DFT results

Compound & Symmetry & Case & Theory & Remark & Result \\
\hline
BGaP$_2$ & P$\bar{4}$m2 & - & LDA & - & lowest optical phonon at the zone centre (negative if imaginary) 165.4 cm⁻¹ \\
NbMoN$_2$ & Pmm2 & - & PBE & - & theoretical band gap 0.00 eV \\
zinc-blende aluminum monophosphide & - & -3% (001) biaxial strain & PBE & - & volume 20.2 Å³ per atom \\
scandium orthoborate & R$\bar{3}$c & lattice fixed to that of LuBO$_3$ & r2SCAN & doubtful & hole mass (harmonic mean over directions) 1.907 m_e \\